DFT results

Q: What does r2SCAN ΔSCF on r2SCAN+rVV10 geometries give for a surface O atom (bonded to Si, and to Hf of the adsorbate; level with the adsorbate-free surface's top heavy atom; one of 2 alike) beside the adsorbed product of the step O-H* + O-Hf(NEtMe)3* → (O)2Hf(NEtMe)2* + HNEtMe (earlier: Hf(NEtMe)4 binds at O-H and loses NEtMe as HNEtMe) on OH/H-terminated Si(100)-(2×1) (one of each per dimer, all OH on the same side of the dimer row) (surface concentration Γ = 0.85 nm⁻²) (remark: its lab check passed, but had no case like this; the product may have lower forms)?
A: The O 1s BE (vs. E$_{vac}$ of the adsorbate-free surface, one-point calibration to experiment) is 535.10 eV.

Q: What does LAK on r2SCAN geometries give for a Ga atom (neighbours O at 1.87, 1.89 and 1.90 Å; H at 1.55 Å; nearest metal In at 3.02 Å; 1.55 Å from the defect) at interstitial H (charge -1; as H on metal; nearest metals Ga at 1.5 Å, In at 3.0 Å, In at 3.0 Å, Ga at 3.1 Å and Ga at 3.2 Å) in amorphous In-Ga oxide (In:Ga = 1:2) (remark: such values missed their lab check; a learned potential made the glass; usually not the lowest form at this charge; the sign means little, as η is near 1)?
A: The gallium-71 quadrupolar coupling C_Q is 24.9 MHz and the EFG asymmetry parameter η is 0.93.

Task: estimate the binary-encounter-Bethe (BEB) theory on Hartree-Fock orbitals with an ωB97M-V threshold result for gaseous [MgF2]2 (name: magnesium difluoride dimer) (remark: not checked against measurements; its ionization threshold is unsure).
Answer: total electron ionization cross section at 200 eV 7.15 Å², total electron ionization cross section at 500 eV 4.68 Å² and total electron ionization cross section at 1000 eV 2.97 Å²

Task: estimate the r2SCAN+rVV10 result for the reaction [CH3S]* + Ru(tmm)(CO)3 → [CH3S]Ru(tmm)(CO)2* + CO (Ru(tmm)(CO)3 = tricarbonyl(trimethylenemethane)ruthenium) at a full inhibitor layer of methanethiol (bound by MeSH → CH3S* + ½ H2; 6.2 per nm²) on pristine TiN(100) (1.78 nm² supercell) (remark: not checked against measurements; its electronic state is in doubt).
Answer: reaction energy with the products still adsorbed, referenced to the separated reactants 1.07 eV